Simulation summary

- a-InGaZnO4 (cooling rate 3 K/ps), Zn atom (bonded to 4 O at 1.95 to 2.06 Å), defect-free, melt-quenched sample 5: HSE06 on r²SCAN geometries (remark: such values missed their lab check; a learned potential made the glass; the sign means little, as η is near 1) QCC C_Q for Zn-67 13.7 MHz